A-type La2O3, strontium dopant on a lanthanum site paired with the hydrogen interstitial, in its lowest form at each charge
functional: HSE06
remark: not checked against measurements
algebraically smallest eigenvalue of Pij, the elastic dipole tensor, in the 0 charge state (positive if the crystal expands): 1.7 eV
median of the three elastic dipole tensor eigenvalues for the defect with charge 0 (positive when the crystal tends to expand): 5.4 eV
largest eigenvalue of the defect force-dipole tensor at charge 0 (positive when the defect expands the lattice): 9.5 eV

oxidation of the Si-H bond of SiH2(NH2)-H (H-rich nitride or polysilazane cluster model) by H2O2(aq), 3 further explicit waters, etchant at 1 mol/L, multistep oxidation
functional: DLPNO-CCSD(T)/CBS//B3LYP-D4 plus ωB97M-V/SMD solvation
remark: this method missed its lab check; the change with temperature is unreliable; probably overstates the barrier, as another protonated group would leave first
log10 of the pseudo-first-order Eyring rate constant per bond in s⁻¹ at 80 °C and 1 mol/L etchant: 0.3

wurtzite AlN (space group P63mc), C on N's site next to Sc on Al's site, in its lowest form at each charge
functional: HSE06
remark: the pair may not be bound; not checked against measurements
relaxation volume in charge state -1 with the Fermi level at the valence band maximum: 10.9 Å3
relaxation volume in charge state -1 with the Fermi level at the conduction band minimum: 3.9 Å3
dΔE_f/dε for (001) in-plane biaxial strain (positive in tension), q = -1, εF = 0 at the VBM: -413 meV/%
dE_f/dε (uniaxial stress ∥ [100], tensile ε > 0, q = -1, EF = E_VBM): -147 meV/%

amorphous In-Ga oxide (In:Ga = 3:1), O atom (bonded to 2 In and 1 Ga; 2.82 Å from the defect) at an O vacancy (charge +2; the missing O was bonded to 3 In; nearest metals In at 2.2 Å, In at 2.3 Å, In at 2.4 Å, Ga at 3.6 Å and Ga at 3.8 Å)
functional: HSE06 on r2SCAN geometries
remark: such values missed their lab check; a learned potential made the glass; includes a lasting rearrangement of the glass
nuclear quadrupole coupling constant C_Q of ¹⁷O: 6.65 MHz

monoclinic HfO2 (space group P21/c), La on Hf's site next to Lu on Hf's site, charge -1, spin 1/2, about C1 symmetry, nucleus: Hf with 7 O at 2.01 to 2.32 Å, 2.07 Å from the atom with the most spin
functional: PBEsol on HSE06 geometries
remark: this charge is never the stable one; the isotropic part lacks core polarization
Hf-177 isotropic HFCC: -16.2 MHz
¹⁷⁷Hf dipolar HFC A_dip (A∥ = A_iso + 2A_dip): -0.90 MHz

AlCl2(ads) → AlCl(ads) + Cl(ads) on the Rh(100) surface
functional: rev-vdW-DF2
remark: this method missed its lab check
forward barrier Ea,fwd, referenced to the adsorbed reactant: 0.01 eV

wurtzite GaN (space group P63mc), Ir on Ga's site, charge +1, spin 1/2, about Cs symmetry, nucleus: Ga with 4 N at 1.93 to 1.99 Å, 3.19 Å from the atom with the most spin, mean of 2 alike
functional: HSE06
⁶⁹Ga quadrupole coupling constant: 13.8 MHz
quadrupole asymmetry parameter: 0.38
atomic spin population (Voronoi partitioning): 0.000 electrons
s-projected spin magnetization within the atom's PAW sphere: -0.001 electrons
l = 1 component of the spin population in the atom's PAW sphere: -0.002 electrons
atomic d spin population ρd (PAW sphere): 0.001 electrons

amorphous InGaZnO4 surface with OH at an areal density of 6.9 nm⁻², surface Zn atom (bonded to 4 O; 2.6 Å below the adsorbate-free surface's top heavy atom) beside the adsorbed product of the step O-H* + O-ZrCl3* → (O)2ZrCl2* + HCl (earlier: ZrCl4 binds at O-H and loses Cl as HCl), coverage 0.86 per nm²
functional: PBEsol ΔSCF on r2SCAN+rVV10 geometries
remark: its lab check passed, but had no case like this; one small patch, and a learned potential made the glass; the surface is metastable, as it has a lower form; the product may have lower forms
Zn 2p3/2 relative binding energy (substrate line set to zero): 0.19 eV